Formula; Space group; System; Functional; Result
Zn2SnSe4; I-42m, tetragonal; v(Sn)⁰, supercell of 35 atoms; HSE06; "mean outward relaxation of the nearest neighbours around the defect -0.680 Å; largest displacement magnitude among host-lattice atoms 0.964 Å"
ordered Hg0.8Zn0.2Se0.4Te0.6; Cm, monoclinic; v(Hg)⁰ (site 2 of 4), 30-site supercell, all Δμ = 0 relative to the elemental phases; PBEsol; formation energy E_f 1.06 eV